Simulation summary

CuBS2 [P21], +0.75% uniaxial strain along [001]; HSE06 hybrid DFT; largest Cu–ligand distance in the first coordination shell 2.824 angstrom; average lateral strain -0.194 %
Ir4Hg3Si [I4/mmm]; DFT (PBEsol); elastic stiffness c33 250.5 GPa; elastic stiffness c44 46.85 GPa; ν_VRH 0.415; polycrystalline longitudinal sound velocity 3.777 km s⁻¹; v_t (polycrystal) 1.439 km s⁻¹; elastic-constant Debye temperature T_D 193.7 K
Cd3MgTeSe3 [R3m]; MACE-MPA-0 (machine-learned potential); E_f -0.7 eV/atom
InHgTeI [P3m1], biaxially strained by +1.6% in the (0001) plane; r2SCAN+D3(BJ); V/N 37 Å³/atom